Computed values

Crystal  System  Functional  Remark  Core-level C 1s binding-energy shift (relative to C bonded to N and 3 C in gaseous Nb(NtBu)(NEt2)3) [eV]
α-cristobalite SiO2(101) slab with single (Q3) silanols at a coverage of 4.9 nm⁻²  C atom (in C16H41N4Nb; bonded to N and 3 C) of reacted Nb(NtBu)(NEt2)3 (turned into C16H41N4Nb (with H2 from the slab, on O)), coverage = 0.61/nm2  HSE06 ΔSCF on r2SCAN+rVV10 geometries  not checked against measurements; other products may be lower  0.80